With hybrid DFT (HSE06), we obtain for Bi replacing S in orthorhombic AgCNS (1 out of 8) a substitution energy E$_{sub}$ of 2.2 eV.
Calculations on Sr$_{12}$Ag$_{2}$MgIn [Cmmm, No. 65] with DFT-PBEsol (remark: doubtful: it relaxed to a cell whose proportions differ from the given one's by over 8%) yield a mean atomic volume of 41 Å^3/atom.
Calculations on a (1 0 0)-oriented surface of In$_{4}$GeS$_{3}$ [I4/mmm, No. 139] (t$_{film}$ = 5.6 Å) with PET-MAD-S 1.6 (machine-learned potential) yield a specific surface energy of 0.3 J/m2.
Calculations on the (110) surface of Heusler HfNi2Al [Fm-3m] (10.6 Å film) with DFT-PBEsol yield a specific surface energy of 2.0 J/m2.
Calculations on LiSr$_{4}$Ta$_{2}$NbO$_{12}$ [I4/mmm, No. 139] with hybrid DFT (HSE06) yield a mass density of 6.418 g/cm^3, an average nearest-neighbor distance ⟨d$_{NN}$⟩ of 2.131 Å, an a of 8.046 Å, a lattice parameter c of 8.028 Å, a mean nearest-neighbour (NN) distance of tantalum for a coordination number of 6 of 1.974 Å and a mean nearest-neighbour (NN) distance of niobium for a coordination number of 6 of 1.971 Å.
Calculations on a neutral vacancy on the Ti sublattice (next to 3 N) in Ti$_{4}$Si$_{2}$CN [P$\bar{3}$m1, No. 164] (32-atom supercell) with vdW-DF-cx yield a density of electronic states g(E) within roughly 0.4 eV on either side of the Fermi level of 0.398 states/eV per atom.
With MGGAC, we obtain for a (1 0 0)-oriented surface of Hf$_{4}$Fe [I4/m, No. 87] (t$_{film}$ = 11.5 Å) a WF of 3.8 eV.
With DFT-PBEsol, we obtain for Zr$_{8}$Sn$_{2}$C$_{4}$SbAs [Imm2, No. 44] a mean atomic volume of 17 Å^3/atom.
With hybrid DFT (HSE06), we obtain for neutral antisite Al on the Au sublattice (next to 4 Al, 6 Au, 3 Mg and 1 Sc) in MgScAu$_{4}$Al$_{2}$ [R$\bar{3}$m, No. 166] (32-atom supercell, referenced to the pure elements) (remark: doubtful: it includes the strain energy of another functional's geometry) a formation energy of 0.8 eV.
With DFT-PBEsol, we obtain for La replacing Y in YFe$_{2}$Ga$_{2}$C [P4/mmm, No. 123] (1 out of 4) a density of electronic states g(E) within roughly 0.4 eV on either side of the Fermi level of 0.678 states/eV per atom.
Calculations on a neutral N interstitial in V3N2 [R-3c] (40-atom cell, V-rich) with vdW-DF-C09 (remark: doubtful: it includes the strain energy of another functional's geometry) yield a formation energy of 2.1 eV.
Calculations on a (110)-oriented film of RuPtP (~8 Å thick, outermost Pt replaced by Ni) with hybrid DFT (HSE06) yield a computed bandgap energy of 0.0 eV.
With DFT (r2SCAN), we obtain for Ga replacing Al in Sc$_{6}$Al$_{2}$N [Fm$\bar{3}$m, No. 225] (1 out of 8) a density of electronic states g(E) within roughly 0.4 eV on either side of the Fermi level of 0.826 states/eV per atom.
Calculations on a (1 1 0)-oriented surface of RuPt$_{5}$Pd$_{4}$ [P4/mmm, No. 123] (t$_{film}$ = 7.7 Å) with DFT (r2SCAN) yield a specific surface energy of 2.1 J/m2.
With DFT (r2SCAN), we obtain for the (11-20) surface of Pb4CdS3Se2 [R3m] (8.3 Å film) a computed bandgap energy of 1.8 eV.
Calculations on the (001) surface of Pb4SSe3 [P21/m] (12.1 Å film) with DFT-PBEsol yield an electron affinity χ of 3.6 eV.
With rSCAN, we obtain for Si substituting for Al in Ta3Al2C [P4132] (1 in 8) a computed electronic gap between occupied and empty levels of 0.000 eV.
With DFT (r2SCAN), we obtain for VMoB$_{2}$ [Pmc2$_{1}$, No. 26] a bulk modulus K of 307 GPa.
Calculations on La$_{2}$CdZnSb$_{2}$O$_{2}$ [P$\bar{4}$m2, No. 115] with DFT-PBEsol yield a mean atomic volume of 21 Å^3/atom.
Calculations on a (100)-oriented film of AuCu$_{2}$In$_{4}$ (around 11 Å in thickness, indices relative to the ordered structure's axes, outermost In exchanged for Ag) with DFT (r2SCAN) (remark: doubtful) yield a density of electronic states g(E) within roughly 0.2 eV on either side of the Fermi level of 0.430 states/eV per atom.
With r2SCAN+rVV10, we obtain for HfZrTiSnS$_{8}$ [P2/m, No. 10] a mean atomic volume of 22 Å^3/atom.
With hybrid DFT (HSE06), we obtain for a (1 1 0)-oriented surface of Pd$_{5}$Sn [C2/m, No. 12] (t$_{film}$ = 10.8 Å) (remark: doubtful: it includes the strain energy of another functional's geometry) a specific surface energy of 1.4 J/m2.
Calculations on a (0 0 1)-oriented surface of YWN$_{3}$ [Cmcm, No. 63] (t$_{film}$ = 9.0 Å) with DFT-PBEsol yield an IP of 6.5 eV.
With PET-OMAD-S (machine-learned potential), we obtain for ScHf$_{2}$Zr$_{3}$N$_{6}$ [C2/m, No. 12] a bulk modulus K of 246 GPa.
Calculations on ordered Ir$_{3}$Te$_{7.5}$Se$_{0.5}$ [R$\bar{3}$, No. 148] (two solute atoms near each other) with rMS-RPBEl yield a density of electronic states g(E) within roughly 0.4 eV on either side of the Fermi level of 0.270 states/eV per atom.
Calculations on Ta replacing Zn in ilmenite zinc metastannate (1 out of 8) with r2SCAN+rVV10 yield a substitution energy E$_{sub}$ of -0.6 eV.
With r2SCAN+rVV10, we obtain for Zn replacing Bi (site 3 of 3) in Bi$_{3}$InS$_{6}$ [Cm, No. 8] (1 out of 9) (remark: doubtful: the moment doesn't fit the electron count, so bands are partly filled on this k-mesh) a net μ$_{spin}$ per cell of 0.647 Bohr magnetons and a maximum spin magnetic moment on a single atom of 0.092 Bohr magnetons.
With r2SCAN+rVV10+SOC, we obtain for a (1 1 0)-oriented surface of Li$_{8}$Pb$_{3}$ [C2/m, No. 12] (t$_{film}$ = 8.1 Å) a specific surface energy of 0.9 J/m2.
Calculations on a (11$\bar{2}$0)-oriented surface of SrTiSn$_{3}$ [P6$_{3}$/mmc, No. 194] (t$_{film}$ = 10.4 Å) with DFT (r2SCAN) yield a density of electronic states g(E) within roughly 0.2 eV on either side of the Fermi level of 0.661 states/eV per atom.
Calculations on a neutral Ag interstitial in Fr$_{2}$AgAuCl$_{6}$ [I4/mmm, No. 139] (30-atom supercell) with r2SCAN+rVV10 yield a computed widest band gap in the vicinity of the Fermi level of 1.511 eV and a computed electronic gap between occupied and empty levels of 0.000 eV.
Calculations on In$_{4}$Al$_{7}$GeP$_{12}$ [P1, No. 1] (middle dopant–dopant configuration) with MACE-MPA-0+D3(BJ) (machine-learned potential) yield a pair interaction energy (negative = attractive) of 0.126 eV.
With optB88-vdW, we obtain for a (1 0 0)-oriented surface of TiTaCu [P4/nmm, No. 129] (t$_{film}$ = 4.8 Å) (remark: doubtful: it includes the strain energy of another functional's geometry) a specific surface energy of 2.3 J/m2.